Simulation summary

Formula & Method & Remark & Result \\
\hline
amorphous Sb24S28Te26Se22 & r2SCAN+rVV10 & a learned potential made the glass & Born effective charge averaged over S atoms -2.26 e; Born effective charge averaged over Sb atoms 3.40 e; Born effective charge averaged over Se atoms -1.74 e; Born effective charge averaged over Te atoms 0.81 e \\
non-crystalline silicon calcium oxynitride (Ca/(Si+Ca) = 0.24, N/(N+O) = 0.52) & r2SCAN+rVV10 & a learned potential made the glass & 300 K min. thermal conductivity (Cahill-Pohl) 1.3 W/(m K); Cahill–Pohl κ$_{min}$ in the high-temperature limit 1.7 W/(m K); longitudinal sound velocity 7.46 km/s; shear-wave velocity V$_{S}$ 4.26 km/s \\
non-crystalline Si-C-N (22 at.% C and 11 at.% N, balance Si, ρ = 2.581 g/cm³) & r²SCAN & a learned potential made the glass & total dielectric constant (electronic + ionic) 15.709 \\
amorphous Si23Sb5S62Te10 & r2SCAN+rVV10 & a learned potential made the glass & ρ 2.610 g cm⁻³; Young's modulus 11.607 GPa; mean coordination 2.550; mean bond length ⟨d⟩ 2.234 Å; E$_{form}$ -0.456 eV atom⁻¹ \\
a-Co$_{0.73}$Nb$_{0.14}$Fe$_{0.13}$ & r²SCAN & a learned potential made the glass & ρ 8.73 g cm⁻³ \\
amorphous Hf72Si28 oxide & r2SCAN+rVV10 & a learned potential made the glass & high-frequency dielectric constant 3.75; static dielectric constant (electronic + ionic) 13.7 \\
non-crystalline In$_{0.49}$Sn$_{0.37}$Si$_{0.14}$O$_{1.75}$ & r2SCAN+rVV10 & a learned potential made the glass & ρ 6.14 g cm⁻³ \\
non-crystalline Hf$_{0.6}$Zr$_{0.33}$Sr$_{0.07}$O$_{1.93}$ & r2SCAN+rVV10 & a learned potential made the glass & high-frequency dielectric constant 4.38; static dielectric constant (electronic + ionic) 21.6 \\